Crystal & Space group & Theory & Formation energy per atom [eV per atom] & experimental value \\
\hline
Co6RhPd & P-6m2 & DFT-r2SCAN & 0.02 & - \\
MgPH$_2$Br & P222$_1$ & DFT-r2SCAN & -0.65 & - \\
K3Au(N3)2 & P-3m1, #164 & r2SCAN+rVV10 & -0.18 & - \\
potassium hexabromostannate & Pc & DFT-PBEsol & -1.12 & K2SnBr6 (phase not stated): formation enthalpy = -1218 kJ/mol (298 K) \\
Cd$_3$LaCsTe$_5$ & R3m & DFT-r2SCAN & -1.03 & - \\
MoNbTi & P4/nmm & DFT-r2SCAN & -0.07 & - \\
BaSrHf2Te6 & Pmc21 & r2SCAN+rVV10 & -1.39 & - \\
NH4PBr4 & P21 & r2SCAN+D4 & -0.48 & - \\
RuCl2F2 & Cmmm, #65 & r2SCAN+rVV10 & -1.41 & - \\
NdRh6PbB2 & Fm-3m & DFT-r2SCAN & -0.47 & - \\
Tl$_3$Cs$_2$I$_7$ & P4/mmm & r2SCAN+rVV10 & -0.92 & - \\
Tl$_2$TeCl$_6$ & Fm-3m & r2SCAN+rVV10 & -1.03 & - \\
PtCa$_2$O$_4$ & Pbam & DFT-r2SCAN & -2.21 & - \\
nickeline (NiAs) & P63/mmc & r2SCAN+rVV10 & -0.31 & formation enthalpy = -72 kJ/mol, or -0.373 eV/atom (hexagonal, 298 K) \\
ScSCl & P6$_3$mc & DFT-PBE & -1.99 & - \\
Ac$_2$AgO$_4$ & I4/mmm & r2SCAN+rVV10 & -2.57 & - \\
GaRbF$_4$ & P4/mbm & HSEsol & -2.92 & - \\
phosphorus pentachloride & R3m & r2SCAN+D4 & -0.78 & PCl5 (P4/n): formation enthalpy = -443.5 kJ/mol (298 K) \\
ArCsZnCl$_3$ & Cc & DFT-r2SCAN & -1.49 & - \\
Ce2W9O28 & I4/mmm & DFT-r2SCAN & -2.47 & - \\
EuGdN2 & P4/nmm & DFT-r2SCAN & -1.43 & - \\
PdBrCl & P21/m & r2SCAN+rVV10 & -0.52 & - \\
Co$_2$BiLaO$_6$ & P4mm & r2SCAN+U & -1.83 & - \\
potassium selenide & Pnma & r2SCAN+rVV10 & -1.29 & K2Se (Fm-3m): formation enthalpy = -395 kJ/mol (298 K) \\